compound, space group, case, experiment, theory, result
Ba5NiO2, P-1, -, -, DFT-r2SCAN, density 3.55 g/cm³; energy above competing phases 28 meV/atom; cohesive energy 3.94 eV/atom; states at Fermi level 0.59 per eV per atom
Bi1 Pa2 S6, "P-1, no. 2", (1-10) face, -, r2SCAN+rVV10, ionization energy 5.00 eV
Li8 Mn3 O15 Sn4, "Cm, no. 8", -, -, r2SCAN+U, magnetisation with spins free to turn 0.00 T; net moment per magnetic atom with spins free to turn 0.00 μB
spinel CdCr2Se4, "Fd-3m, no. 227", -, "density 5.675 g/cm³ (spinel, 298 K)", r2SCAN+rVV10, density 5.68 g/cm³; energy above competing phases -26 meV/atom; cohesive energy 3.63 eV/atom